crystal, space group, case, functional, volume per atom [Å³/atom]
PdNiInSn, P4mm, uniaxially strained by -2.4% along [001], r²SCAN, 17.6
SrHfO3, P63mc, at 15 GPa, PBEsol, 13.3
TiMo5, Cmmm, -, PBEsol, 15.3
La4Ge2SSe, Cmmm, at 2 GPa, PET-OMAD-S (machine-learned potential), 27.1